Relaxed structures from a DFT study of the Ga vacancy at the Ga core of the 90° Shockley partial in GaSb (F-43m)

They can include metastable forms and reference structures, such as a clean host or a free molecule. Learned potentials proposed many of the starting structures, and made any amorphous part.

The defect in the dipole's cell (Ga287Sb288, charge +2, net moment 1 μB), relaxed in r2SCAN:
575
Lattice="21.2393 -21.3152 0.0118 23.7565 21.3152 -0.032 0 0 17.3492" pbc="T T T"
Sb 16.982 -14.641 0.007
Ga 19.492 -13.754 0.007
Sb 11.883 -11.109 0.019
Sb 19.448 -11.092 0.002
Ga 21.956 -10.21 0.002
Sb 29.425 -7.553 0
Sb 21.981 -7.549 -0.002
Ga 24.489 -6.659 -0.002
Ga 31.918 -6.694 0.017
Ga 9.332 -6.599 0.013
Sb 24.598 -3.997 -0.009
Sb 31.966 -4.045 0.016
Sb 9.267 -3.914 0.016
Ga 4.17 -3.1 0.013
Sb 3.899 -0.434 0.021
Ga 8.755 0.502 0.045
Sb 8.313 3.146 0.01
Sb 22.838 3.102 -0.01
Sb 38.363 3.059 0
Sb 15.52 3.243 0.021
Ga 25.369 4.011 -0.01
Ga 40.862 4.014 -0.016
Ga 17.989 4.071 0.02
Sb 33.097 6.595 0.02
Sb 18.073 6.701 0.017
Sb 25.497 6.669 -0.005
Ga 28.022 7.549 -0.002
Ga 35.63 7.51 -0.008
Ga 13.131 7.6 0.002
Ga 20.556 7.577 0.002
Sb 13.128 10.218 0
Sb 20.582 10.221 0.003
Sb 28.07 10.216 -0.005
Ga 15.617 11.066 0.032
Ga 23.069 11.116 -0.008
Ga 30.591 11.102 0.008
Sb 23.036 13.772 -0.013
Sb 30.579 13.781 -0.007
Ga 18.065 14.584 -0.015
Ga 25.529 14.662 -0.016
Sb 25.43 17.321 -0.025
Ga 20.419 18.186 -0.021
Ga 33.072 3.902 0.065
Sb 15.591 13.699 0.07
Ga 34.469 -3.256 0.187
Ga 14.884 0.693 0.373
Sb 34.993 -0.677 0.694
Ga 12.619 0.654 1.462
Sb 37.638 -0.653 1.912
Sb 13.246 -3.867 2.027
Ga 13.178 -6.561 2.106
Ga 15.859 -3.062 2.146
Sb 31.084 -0.497 2.117
Sb 23.712 -0.449 2.115
Ga 26.264 0.459 2.076
Ga 42.569 0.475 2.121
Sb 26.626 3.105 2.147
Sb 11.876 3.174 2.079
Ga 7.033 4.069 2.125
Ga 14.284 4.165 2.14
Ga 9.413 7.616 2.114
Sb 21.673 17.298 2.145
Ga 24.144 18.201 2.14
Sb 23.852 20.865 2.126
Sb 18.41 -18.193 2.171
Ga 20.901 -17.295 2.172
Sb 20.765 -14.642 2.172
Sb 28.195 -14.612 2.16
Ga 15.662 -13.801 2.176
Ga 23.257 -13.757 2.169
Sb 15.652 -11.11 2.168
Sb 23.204 -11.1 2.169
Sb 30.626 -11.077 2.156
Ga 33.122 -10.26 2.171
Ga 10.625 -10.175 2.188
Ga 18.178 -10.217 2.172
Ga 25.694 -10.208 2.168
Sb 25.71 -7.553 2.168
Sb 33.114 -7.64 2.171
Sb 10.643 -7.473 2.175
Sb 18.21 -7.544 2.168
Ga 20.737 -6.665 2.168
Ga 28.201 -6.666 2.165
Sb 5.478 -3.965 2.188
Sb 20.853 -4 2.162
Sb 28.29 -4.011 2.163
Ga 38.011 -3.267 2.166
Ga 30.788 -3.155 2.186
Ga 23.382 -3.1 2.159
Ga 7.987 -3.02 2.211
Sb 16.422 -0.445 2.196
Ga 5.145 0.465 2.213
Ga 18.903 0.456 2.179
Sb 4.61 3.097 2.163
Sb 19.16 3.108 2.173
Ga 36.943 3.851 2.163
Ga 21.653 4.009 2.169
Ga 29.201 3.964 2.156
Sb 29.293 6.639 2.158
Sb 36.89 6.56 2.152
Sb 21.769 6.663 2.167
Sb 14.358 6.774 2.18
Ga 31.84 7.497 2.201
Ga 16.851 7.58 2.18
Ga 24.267 7.568 2.165
Sb 16.862 10.21 2.193
Sb 24.311 10.226 2.163
Sb 31.871 10.194 2.174
Ga 19.34 11.1 2.171
Ga 26.817 11.118 2.161
Sb 19.303 13.745 2.168
Sb 26.801 13.782 2.155
Ga 21.779 14.645 2.157
Ga 29.309 14.683 2.161
Ga 35.591 -6.802 2.279
Sb 7.748 -0.35 2.347
Sb 34.288 3.005 2.288
Sb 35.563 -4.174 2.377
Ga 33.537 0.442 2.605
Sb 12.717 -0.401 3.938
Ga 12.083 -3 4.244
Sb 41.264 -0.459 4.225
Ga 29.847 0.445 4.24
Ga 38.681 0.453 4.19
Ga 10.66 4.161 4.235
Sb 22.146 -18.205 4.345
Ga 24.617 -17.304 4.344
Sb 24.489 -14.656 4.343
Sb 16.979 -14.648 4.342
Ga 19.492 -13.76 4.341
Ga 26.96 -13.758 4.34
Sb 11.885 -11.12 4.349
Sb 19.448 -11.097 4.342
Sb 26.907 -11.115 4.34
Ga 14.396 -10.175 4.331
Ga 21.957 -10.215 4.341
Ga 29.383 -10.237 4.328
Sb 21.98 -7.553 4.34
Sb 29.377 -7.608 4.335
Sb 14.416 -7.481 4.309
Ga 31.877 -6.839 4.339
Ga 24.486 -6.661 4.338
Ga 16.965 -6.643 4.343
Ga 9.394 -6.518 4.349
Sb 31.876 -4.225 4.332
Sb 17.067 -3.974 4.342
Sb 24.591 -4.001 4.333
Sb 9.424 -3.805 4.343
Ga 4.138 -3.116 4.341
Ga 19.634 -3.108 4.343
Ga 27.098 -3.108 4.331
Sb 3.831 -0.451 4.333
Sb 27.349 -0.452 4.304
Ga 1.304 0.462 4.318
Ga 15.19 0.467 4.318
Ga 22.573 0.456 4.336
Sb 15.461 3.123 4.27
Sb 22.87 3.107 4.332
Sb 38.336 3.095 4.314
Sb 8.212 3.239 4.324
Ga 17.944 4.007 4.327
Ga 25.396 4.01 4.324
Ga 40.862 4.006 4.302
Sb 18.045 6.656 4.341
Sb 25.517 6.672 4.326
Sb 10.653 6.778 4.269
Ga 20.535 7.545 4.332
Ga 35.631 7.494 4.331
Ga 13.127 7.631 4.331
Ga 28.041 7.559 4.324
Sb 13.122 10.248 4.345
Sb 20.569 10.195 4.332
Sb 28.091 10.232 4.324
Ga 23.056 11.1 4.331
Ga 30.615 11.135 4.332
Sb 23.024 13.756 4.326
Sb 30.627 13.824 4.321
Ga 18.064 14.606 4.345
Ga 25.516 14.646 4.32
Sb 25.406 17.302 4.311
Ga 20.424 18.204 4.307
Sb 39.229 -4.063 4.358
Sb 20.044 -0.464 4.361
Sb 30.424 3.059 4.355
Sb 33.09 6.586 4.402
Ga 15.625 11.051 4.367
Sb 15.61 13.674 4.408
Ga 34.287 -3.282 4.542
Ga 33.053 3.89 4.463
Ga 8.808 0.673 4.634
Sb 33.79 -0.69 5.066
Ga 11.098 0.748 5.635
Sb 31.134 -0.669 6.259
Sb 37.682 -0.502 6.422
Ga 42.516 0.459 6.407
Sb 11.81 3.206 6.386
Ga 14.281 4.058 6.4
Sb 23.827 20.867 6.44
Sb 18.38 -18.203 6.51
Ga 20.879 -17.306 6.515
Sb 20.75 -14.651 6.517
Sb 28.195 -14.606 6.525
Ga 23.246 -13.768 6.517
Ga 15.71 -13.744 6.513
Sb 15.673 -11.069 6.505
Sb 23.193 -11.112 6.515
Sb 30.63 -11.08 6.497
Ga 10.625 -10.192 6.517
Ga 18.196 -10.199 6.514
Ga 25.684 -10.224 6.513
Ga 33.119 -10.237 6.527
Sb 25.695 -7.574 6.511
Sb 33.112 -7.614 6.533
Sb 10.639 -7.495 6.511
Sb 18.221 -7.533 6.515
Ga 20.746 -6.661 6.514
Ga 28.188 -6.714 6.512
Ga 13.171 -6.581 6.499
Sb 28.245 -4.069 6.507
Sb 5.443 -4.012 6.499
Sb 20.863 -4 6.517
Sb 13.214 -3.888 6.5
Ga 30.735 -3.27 6.482
Ga 37.971 -3.166 6.505
Ga 7.943 -3.078 6.488
Ga 15.82 -3.115 6.54
Ga 23.392 -3.102 6.51
Sb 16.258 -0.463 6.529
Sb 23.704 -0.451 6.537
Ga 18.82 0.457 6.522
Ga 26.225 0.476 6.506
Sb 4.609 3.114 6.507
Sb 19.131 3.104 6.5
Sb 26.603 3.117 6.508
Ga 21.646 4 6.499
Ga 29.159 3.999 6.497
Ga 37.051 3.982 6.521
Ga 7.044 4.077 6.512
Sb 36.957 6.65 6.498
Sb 14.332 6.695 6.48
Sb 21.76 6.656 6.501
Sb 29.276 6.662 6.504
Ga 16.823 7.547 6.503
Ga 31.816 7.532 6.539
Ga 9.42 7.607 6.452
Ga 24.265 7.551 6.496
Sb 16.847 10.184 6.532
Sb 24.304 10.209 6.497
Sb 31.86 10.213 6.51
Ga 19.333 11.067 6.5
Ga 26.811 11.094 6.493
Sb 19.306 13.711 6.497
Sb 26.783 13.756 6.486
Ga 21.772 14.645 6.491
Ga 29.29 14.643 6.483
Sb 21.667 17.302 6.481
Ga 24.139 18.204 6.476
Ga 35.6 -6.792 6.581
Sb 35.572 -4.164 6.646
Sb 7.426 -0.446 6.579
Ga 4.926 0.461 6.551
Sb 34.526 3.06 6.63
Ga 35.249 0.489 6.935
Sb 11.32 -0.384 8.17
Ga 30.123 0.449 8.544
Ga 38.921 0.433 8.545
Ga 11.741 -3.025 8.592
Sb 27.532 -0.459 8.599
Sb 41.41 -0.466 8.616
Sb 8.279 3.105 8.646
Sb 30.467 3.088 8.635
Sb 15.449 3.297 8.648
Ga 10.658 4.148 8.559
Sb 10.645 6.759 8.625
Sb 25.411 17.304 8.644
Sb 22.147 -18.207 8.687
Ga 24.624 -17.307 8.692
Sb 24.502 -14.653 8.687
Sb 16.981 -14.641 8.685
Ga 19.491 -13.753 8.688
Ga 26.972 -13.733 8.695
Sb 11.882 -11.113 8.692
Sb 19.446 -11.091 8.687
Sb 26.929 -11.089 8.686
Ga 14.399 -10.191 8.682
Ga 21.955 -10.21 8.684
Ga 29.419 -10.218 8.681
Sb 29.43 -7.57 8.682
Sb 14.422 -7.503 8.671
Sb 21.982 -7.549 8.685
Ga 16.965 -6.653 8.693
Ga 24.49 -6.66 8.682
Ga 31.919 -6.697 8.695
Ga 9.317 -6.647 8.677
Sb 39.217 -4.097 8.651
Sb 9.238 -3.977 8.666
Sb 17.073 -3.983 8.707
Sb 24.601 -3.999 8.682
Sb 31.967 -4.047 8.691
Ga 4.149 -3.121 8.674
Ga 19.628 -3.111 8.69
Ga 27.112 -3.1 8.673
Sb 3.789 -0.462 8.731
Sb 19.915 -0.457 8.733
Ga 1.246 0.451 8.687
Ga 8.731 0.45 8.686
Ga 22.461 0.457 8.694
Ga 15.482 0.705 8.72
Sb 22.829 3.099 8.682
Sb 38.362 3.058 8.676
Ga 33.075 3.901 8.74
Ga 25.364 4.008 8.676
Ga 40.859 4.015 8.661
Ga 17.987 4.059 8.666
Sb 33.097 6.593 8.694
Sb 18.05 6.693 8.676
Sb 25.491 6.664 8.674
Ga 28.018 7.541 8.675
Ga 35.631 7.507 8.665
Ga 13.133 7.577 8.65
Ga 20.545 7.562 8.67
Sb 13.13 10.2 8.664
Sb 20.569 10.208 8.675
Sb 28.062 10.205 8.669
Ga 15.614 11.06 8.701
Ga 23.059 11.103 8.664
Ga 30.583 11.084 8.681
Sb 15.589 13.694 8.742
Sb 23.024 13.759 8.66
Sb 30.563 13.756 8.66
Ga 18.063 14.579 8.658
Ga 25.516 14.646 8.654
Ga 20.416 18.184 8.653
Ga 34.47 -3.257 8.862
Sb 34.998 -0.678 9.366
Ga 11.9 0.691 10.471
Sb 37.639 -0.657 10.586
Sb 18.406 -18.195 10.849
Sb 28.215 -14.653 10.848
Sb 23.206 -11.103 10.848
Sb 30.64 -11.12 10.847
Ga 33.129 -10.28 10.842
Sb 33.116 -7.656 10.843
Sb 25.716 -7.557 10.847
Sb 10.619 -7.502 10.85
Ga 28.208 -6.673 10.842
Ga 13.135 -6.547 10.811
Sb 5.442 -4.001 10.849
Sb 28.299 -4.018 10.839
Sb 13.137 -3.839 10.774
Ga 38.011 -3.272 10.84
Ga 15.745 -3.079 10.833
Ga 23.377 -3.102 10.846
Sb 23.696 -0.451 10.833
Sb 31.099 -0.5 10.793
Ga 26.256 0.458 10.77
Ga 42.54 0.471 10.807
Sb 4.641 3.097 10.847
Sb 26.622 3.101 10.828
Sb 11.819 3.294 10.766
Ga 36.942 3.851 10.838
Ga 7.096 4.017 10.829
Ga 21.604 3.991 10.845
Ga 29.199 3.96 10.833
Sb 21.738 6.648 10.844
Sb 29.288 6.632 10.835
Sb 36.888 6.56 10.828
Sb 14.337 6.754 10.843
Ga 9.439 7.559 10.833
Ga 24.245 7.551 10.84
Sb 24.294 10.21 10.837
Sb 31.861 10.18 10.849
Ga 19.33 11.087 10.845
Ga 26.801 11.098 10.834
Sb 19.295 13.733 10.842
Sb 26.78 13.761 10.827
Ga 21.771 14.634 10.832
Ga 29.288 14.65 10.829
Sb 21.665 17.288 10.82
Ga 24.136 18.191 10.815
Sb 23.812 20.851 10.823
Ga 20.896 -17.296 10.853
Sb 20.763 -14.644 10.851
Ga 15.66 -13.802 10.854
Ga 23.255 -13.758 10.851
Sb 15.65 -11.112 10.851
Ga 10.618 -10.196 10.863
Ga 18.174 -10.216 10.858
Ga 25.695 -10.209 10.853
Sb 18.206 -7.54 10.867
Ga 20.734 -6.665 10.855
Sb 20.846 -4 10.865
Ga 30.794 -3.157 10.862
Ga 7.952 -3.099 10.861
Sb 7.677 -0.431 10.933
Ga 5.079 0.453 10.876
Ga 18.643 0.461 10.889
Sb 19.075 3.097 10.858
Ga 14.293 4.137 10.864
Ga 31.837 7.487 10.876
Ga 16.836 7.562 10.853
Sb 16.851 10.195 10.865
Ga 35.591 -6.81 10.952
Sb 15.989 -0.413 11.019
Sb 34.29 3.005 10.963
Sb 35.564 -4.18 11.05
Ga 33.548 0.441 11.28
Sb 41.251 -0.465 12.912
Sb 11.827 -0.236 12.924
Ga 29.862 0.445 12.912
Ga 38.671 0.45 12.87
Sb 22.156 -18.207 13.017
Ga 24.631 -17.307 13.019
Sb 16.977 -14.654 13.016
Sb 24.497 -14.66 13.017
Ga 19.489 -13.765 13.016
Ga 26.975 -13.776 13.019
Sb 11.879 -11.121 13.028
Sb 19.449 -11.104 13.017
Sb 26.916 -11.13 13.014
Ga 29.392 -10.25 13.006
Ga 14.388 -10.171 13.008
Ga 21.957 -10.22 13.015
Sb 21.986 -7.56 13.014
Sb 29.383 -7.619 13.008
Sb 14.398 -7.473 12.991
Ga 31.883 -6.846 13.011
Ga 24.489 -6.664 13.011
Ga 9.35 -6.591 13.025
Ga 16.94 -6.609 13.023
Sb 31.881 -4.231 13.006
Sb 39.227 -4.069 13.034
Sb 24.599 -4.007 13.006
Sb 9.315 -3.901 13.023
Sb 17.001 -3.929 13.037
Ga 4.136 -3.131 13.018
Ga 19.576 -3.093 13.016
Ga 27.105 -3.11 13.002
Ga 11.864 -2.95 12.963
Sb 3.82 -0.469 13.007
Sb 27.369 -0.457 12.974
Ga 1.296 0.458 12.993
Ga 22.447 0.454 13.005
Sb 22.83 3.096 13.005
Sb 30.429 3.058 13.029
Sb 38.331 3.092 12.99
Sb 8.329 3.153 13.014
Sb 15.355 3.162 13.049
Ga 17.886 3.993 13.032
Ga 25.369 3.997 12.993
Ga 40.856 4.001 12.977
Sb 18.012 6.646 13.027
Sb 10.683 6.704 13.005
Sb 25.497 6.66 13
Ga 20.511 7.533 13.012
Ga 28.025 7.543 12.998
Ga 35.63 7.493 13.008
Ga 13.137 7.607 13.031
Sb 13.124 10.229 13.019
Sb 20.557 10.185 13.01
Sb 28.072 10.213 12.998
Ga 15.625 11.039 13.046
Ga 23.046 11.091 13.008
Ga 30.594 11.104 13.008
Sb 23.018 13.748 13.002
Sb 30.589 13.786 12.996
Ga 18.061 14.599 13.02
Ga 25.51 14.637 12.996
Sb 25.402 17.293 12.986
Ga 20.422 18.199 12.984
Sb 19.852 -0.437 13.064
Ga 8.94 0.55 13.088
Ga 33.056 3.89 13.139
Ga 10.777 4.061 13.115
Sb 33.09 6.584 13.078
Sb 15.608 13.665 13.083
Ga 34.291 -3.286 13.216
Ga 14.633 0.583 13.184
Sb 33.798 -0.694 13.74
Sb 31.144 -0.671 14.932
Sb 37.678 -0.504 15.103
Ga 5.044 0.462 15.145
Ga 42.521 0.457 15.085
Sb 23.839 20.867 15.122
Sb 18.38 -18.205 15.181
Ga 20.88 -17.311 15.182
Sb 20.751 -14.655 15.187
Sb 28.218 -14.646 15.185
Ga 23.246 -13.772 15.186
Ga 15.709 -13.749 15.184
Sb 15.674 -11.076 15.171
Sb 23.196 -11.116 15.185
Sb 30.634 -11.09 15.176
Ga 10.619 -10.192 15.198
Ga 18.194 -10.198 15.179
Ga 25.685 -10.226 15.178
Ga 33.122 -10.245 15.202
Sb 25.698 -7.576 15.18
Sb 33.113 -7.619 15.207
Sb 10.625 -7.495 15.194
Sb 18.22 -7.532 15.171
Ga 20.744 -6.658 15.174
Ga 28.189 -6.71 15.177
Ga 13.144 -6.549 15.166
Sb 28.249 -4.067 15.177
Sb 5.443 -4.002 15.186
Sb 20.853 -3.998 15.165
Sb 13.144 -3.85 15.158
Ga 30.74 -3.271 15.153
Ga 37.971 -3.169 15.182
Ga 7.945 -3.077 15.185
Ga 23.383 -3.103 15.168
Ga 15.728 -3.007 15.213
Sb 23.691 -0.452 15.159
Sb 7.598 -0.417 15.193
Ga 18.537 0.466 15.22
Ga 26.216 0.474 15.15
Sb 11.871 2.899 15.224
Sb 4.637 3.105 15.168
Sb 19.088 3.091 15.191
Sb 26.597 3.114 15.17
Ga 7.093 4.02 15.193
Ga 21.611 3.988 15.171
Ga 29.156 3.997 15.165
Ga 37.049 3.982 15.198
Ga 14.208 4.074 15.243
Sb 21.745 6.649 15.177
Sb 36.956 6.649 15.174
Sb 14.329 6.705 15.194
Sb 29.272 6.66 15.176
Ga 16.821 7.545 15.206
Ga 24.253 7.546 15.17
Ga 31.813 7.53 15.214
Ga 9.436 7.593 15.154
Sb 16.848 10.183 15.215
Sb 24.301 10.207 15.173
Sb 31.855 10.21 15.187
Ga 19.332 11.068 15.18
Ga 26.809 11.094 15.17
Sb 19.308 13.712 15.174
Sb 26.785 13.759 15.164
Ga 21.774 14.647 15.168
Ga 29.293 14.649 15.166
Sb 21.672 17.304 15.158
Ga 24.147 18.205 15.154
Ga 35.601 -6.797 15.256
Sb 35.572 -4.167 15.322
Sb 34.525 3.059 15.307
Sb 15.877 -0.333 15.385
Ga 35.248 0.488 15.615
Sb 11.231 -0.274 16.808
Ga 30.118 0.449 17.21
Ga 38.923 0.434 17.221
Sb 22.15 -18.21 17.347
Ga 24.624 -17.313 17.347
Ga 26.972 -13.736 17.339
Sb 26.928 -11.089 17.346
Ga 14.402 -10.194 17.341
Ga 29.41 -10.196 17.339
Sb 14.432 -7.51 17.31
Ga 16.969 -6.642 17.338
Sb 39.22 -4.093 17.327
Sb 17.071 -3.975 17.318
Ga 19.624 -3.105 17.334
Ga 27.109 -3.098 17.338
Ga 11.769 -2.9 17.278
Sb 19.94 -0.453 17.298
Sb 27.525 -0.457 17.252
Sb 41.414 -0.464 17.293
Ga 1.32 0.454 17.337
Ga 22.472 0.459 17.305
Sb 30.464 3.088 17.306
Ga 10.75 4.118 17.251
Sb 10.658 6.74 17.317
Sb 24.504 -14.657 17.351
